{"formula": "trigonal InLu2YMg2", "sg": "P3m1", "xc": "MACE-MPA-0 (machine-learned potential)", "Voigt–Reuss–Hill shear modulus [GPa]": 26.33, "VRH Young's modulus [GPa]": 67.46, "maximum zone-centre phonon frequency ω_max of the modelled cell [cm^-1]": 208.4, "E_mix (ref. Mg2Y3In and Mg2Lu3In, both P-3m1) [meV atom⁻¹]": 0.765, "Hill-averaged Poisson ratio": 0.281, "aggregate compressional wave velocity V_P [km/s]": 3.672}